DFT results

| Compound | Space group | Theory | Hole effective mass (harmonic mean over directions) [m_e] | Arithmetic mean of the Voigt and Reuss shear moduli [GPa] | VRH Young's modulus [GPa] | ω_max(Γ) of the simulation cell [cm⁻¹] | Alloy formation enthalpy from the Cmme parent compounds CsLiHgTe₂ and RbLiHgTe₂ [meV per atom] | Poisson's ratio (Voigt–Reuss–Hill average) |
|---|---|---|---|---|---|---|---|---|
| CsRbLi₂Hg₂Te₄ | Cmm2, orthorhombic | PBEsol | 1.138 | 6.96 | 18.17 | 319.2 | 1.173 | 0.306 |